Calculated properties

(2×2)-O/Ru(0001) with 1/4 ML of O at hcp sites, reaction Ru(EtCp)2 → C14H17Ru* + H* (by C-H scission, with the H going to the surface's O; Ru(EtCp)2 = bis(ethylcyclopentadienyl)ruthenium) at a full inhibitor layer of butanethiol (bound by BuSH → C4H9S* + ½ H2; 5.7 per nm²), 10 Pa gas pressure, 1.76 nm² cell
functional: transition-state theory on optB88-vdW//r2SCAN+rVV10
remark: not checked against measurements; from a constrained structure, not a true saddle; the final products' energy is unknown; the inhibitors move aside, over an unknown barrier; with estimated vibrations
base-10 logarithm of the per-site net rate in s⁻¹ at 150 °C, assuming no competing reactions: -53.0
base-10 logarithm of the per-site net rate in s⁻¹ at 250 °C, assuming no competing reactions: -43.0
base-10 logarithm of the per-site net rate in s⁻¹ at 350 °C, assuming no competing reactions: -36.3